r²SCAN+rVV10 run on CsBiSe2 (C2/c) finished: enthalpy of formation = -0.84 eV/atom
r²SCAN+U run on Li2Ni5MnO8 (Cmcm) finished: enthalpy of formation = -1.56 eV/atom
DFT (r2SCAN) run on half-Heusler TiIrAs finished: enthalpy of formation = -0.97 eV/atom
DFT (r2SCAN) run on ZnAl3O5 (P6_322) finished: enthalpy of formation = -2.81 eV/atom
DFT (PBEsol) run on Ga2Ge7 (Pmma) finished: enthalpy of formation = 0.02 eV/atom
r²SCAN+rVV10 run on Ag5SbPON (P-1) finished: enthalpy of formation = -0.37 eV/atom
r²SCAN+rVV10 run on CdAl3Sb5 (P1) finished: enthalpy of formation = -0.01 eV/atom
r²SCAN+rVV10 run on ScSbSe2 (Pm) finished: enthalpy of formation = -1.23 eV/atom
DFT (r2SCAN) run on SrAgAuGe (Pmmn) finished: enthalpy of formation = -0.54 eV/atom
r²SCAN+U run on BaLaMnF7 (Pc) finished: enthalpy of formation = -3.93 eV/atom
DFT (r2SCAN) run on Hf4PtSi5 (C2/m) finished: enthalpy of formation = -0.82 eV/atom
DFT (r2SCAN) run on Mg3B2Te6 (R-3c) finished: enthalpy of formation = -0.24 eV/atom